DFT results

formula, space group, system, functional, result, measured
Ga5P2As2Sb, I-4m2, +2.4% biaxial strain in the (001) plane, PBEsol, effective mass of electrons 0.03 m_e, -
indium(III) antimonide (InSb), P4/mmm, started as Cmmm, PBE, average DOS within approximately ±0.2 eV of the Fermi level 0.543 states/eV per atom; average electron speed at the Fermi level 9.497 10⁵ m/s; relative energy vs. the P4/mmm polymorph 0.00 meV atom⁻¹, -
Ta2WRu9, P4/mmm, -0.5% biaxial strain in the (001) plane, SevenNet-0 (machine-learned potential), elastic strain energy 0.344 meV atom⁻¹; average in-plane stress (σxx + σyy)/2 (tensile > 0) -0.733 GPa, -
MnFe2, P-3m1, -1% biaxial strain in the (0001) plane, PBEsol, out-of-plane strain normal to (0001) 0.599 %, -
Mg2CdHg2Se5, I-4m2, -, LDA, incompressibility 54 GPa, -
MoSeTe, P-6m2, -, HSE06@PBE, computed smallest valence-to-conduction band gap at the same k-point 1.142 eV, -
MoP, P-6m2, -, PET-MAD-S 1.6 (machine-learned potential), formation energy per atom -0.70 eV atom⁻¹, -
CdMgAuSn, F-43m, -, PW91, volume per atom 21.8 Å³/atom, -
Al4MgZnO8, F-43m, +1% biaxial strain in the (111) plane, rigid-ion Morse (force field), volume per atom 9.5 Å³/atom, -
MoSn4S10, P-3m1, at 4 GPa, vdW-DF-cx, volume per atom 19.8 Å³/atom, -
ScInGa2O6, R3, -, GW (G₀W₀@PBE), computed smallest valence-to-conduction band gap at the same k-point 4.061 eV, -
rock salt scandium mononitride, -, -0.75% biaxial strain in the (001) plane, HSE06, computed smallest valence-to-conduction band gap at the same k-point 1.969 eV, "unstrained ScN (rock-salt, Fm-3m): smallest direct gap = 2.1 eV"